Simulation summary

r²SCAN run on famatinite-type InGa3P4 finished: hole effective mass (harmonic mean over directions) = 0.220 m₀
PBEsol run on NaN3 (R-3m), uniaxial [11-20] strain of +1% (remark: doubtful: the cell may not be fully relaxed) finished: hole effective mass (harmonic mean over directions) = 2.281 m₀, E_strain = 0.027 meV per atom, uniaxial stress (+ tensile, − compressive) = 0.228 GPa
PBE run on wurtzite AlN (P63mc) finished: hole effective mass (harmonic mean over directions) = 0.649 m₀
PBEsol run on Cd2SSe (P-4m2), -0.8% (001) biaxial strain finished: hole effective mass (harmonic mean over directions) = 0.184 m₀, Hill shear modulus = 16.03 GPa, polycrystalline Young's modulus (Hill) = 44.01 GPa, elastic stiffness c11 = 84.44 GPa, elastic stiffness c12 = 36.01 GPa
PBEsol run on InGaAlP3 (P3m1) finished: hole effective mass (harmonic mean over directions) = 0.236 m₀
r²SCAN run on K2PtBr4 (P4/mmm), +2% biaxial strain in the (001) plane (remark: doubtful) finished: hole effective mass (harmonic mean over directions) = 3.847 m₀
PBEsol run on zinc-blende BeSe (F-43m) finished: hole effective mass (harmonic mean over directions) = 0.352 m₀, Hill shear modulus = 54.17 GPa, polycrystalline Young's modulus (Hill) = 132.8 GPa, elastic stiffness c11 = 132.5 GPa, elastic stiffness c12 = 54.80 GPa
LDA run on MgZnSe2 (P3m1), -1% (0001) biaxial strain finished: hole effective mass (harmonic mean over directions) = 0.331 m₀, E_strain = 1.653 meV per atom, half-trace of the in-plane stress tensor (compression negative) = -1.079 GPa